Simulation summary

At the DFT (r2SCAN) level, the coincidence interface of Cu(111) with Ta-terminated rock-salt TaN(111) (matched at 13:9 surface cells, rotated by 13.9°, TaN strained by -2.3% and -2.3%) (remark: not checked against measurements; an idealized interface; the partner has distorted) shows a W$_{sep}$, cleavage plane in Cu behind its interfacial layer of 2.90 J/m².